Computed values

Tl9AmSe6 [I4/m] was studied in r²SCAN+rVV10, where its mean atomic volume equals 28.6 A^3/atom.